Simulation summary

Crystal & System & Theory & Remark & Result \\
\hline
Zn-precovered Mo(110) (14.3 Zn per nm²) with adsorbed MoO2F2 & surface cell area 1.12 nm² & optB88-vdW//rev-vdW-DF2 & the same calculation in rev-vdW-DF2 missed its lab check on clean surfaces & energy of adsorption (negative = exothermic) -1.25 eV \\
atomic I adsorbed on Ni/Si-terminated NiSi(111) precovered with 1.9 Me-amd per nm² & 1.54 nm² cell, Me-amd: N,N'-dimethylacetamidinate & RPBE//rev-vdW-DF2 & the same calculation in rev-vdW-DF2 missed its lab check on clean surfaces; the layer rearranges into a higher form than its reference, and a lower one may exist; the search may have missed a lower arrangement of the layer & energy of adsorption (negative = exothermic) -2.16 eV \\
AlMe2(OiPr) adsorbed on fluorinated anatase TiO2(101), with 5.2 terminal F and 5.2 bridging F per nm² & coverage 0.86 per nm², intact & HSE06-D3//r2SCAN+rVV10 & not checked against measurements; counts from the monomer, though the vapour can be largely dimers & adsorption energy, defined as E(adsorbate/surface) − E(surface) − E(free adsorbate) -1.60 eV \\
CH3OH adsorbed on Rh(111) precovered with 11.9 F per nm² & 1.01 nm² cell & optB88-vdW//rev-vdW-DF2 & the same calculation in rev-vdW-DF2 missed its lab check on clean surfaces & energy of adsorption (negative = exothermic) -1.50 eV; adsorption energy relative to that on the clean surface (positive = destabilized) -0.81 eV \\
Cl on tetragonal MoSi2(112), Si-terminated and precovered with 2.4 (CH3)3CN fragments/nm² & surface cell area 1.65 nm² & RPBE//rev-vdW-DF2 & the same calculation in rev-vdW-DF2 missed its lab check on clean surfaces & energy of adsorption (negative = exothermic) -3.15 eV \\
pyridine adsorbed on bare GaSb(110) & coverage 0.63 per nm², intact & RPBE-D3//r2SCAN+rVV10 & the same calculation in r2SCAN+rVV10 missed its lab check & adsorption energy, defined as E(adsorbate/surface) − E(surface) − E(free adsorbate) -0.97 eV \\
NH2 adsorbed on β-Si3N4(0001) with 6.0 Cl and 6.0 NH per nm² & coverage 0.67 per nm², intact & ωB97M-V//r2SCAN+rVV10 & not checked against measurements; at best metastable, as a reacted form is lower in r2SCAN+rVV10 & adsorption energy, defined as E(adsorbate/surface) − E(surface) − E(free adsorbate) -0.15 eV \\
RuCp2 adsorbed on GaAs(110), with one OH on each top Ga and one H on each top As & intact molecule, surface coverage 0.74 nm^-2 & RPBE-D3//r2SCAN+rVV10 & not checked against measurements; the surface is metastable, as it has a lower form & adsorption energy, defined as E(adsorbate/surface) − E(surface) − E(free adsorbate) -0.64 eV \\